Simulation summary

DFT-PBEsol predicts that CuNb₂Zr₂ (I4/mmm, no. 139) (remark: without LO-TO splitting) has a maximum zone-center phonon frequency (no LO-TO splitting) of 220 cm^-1.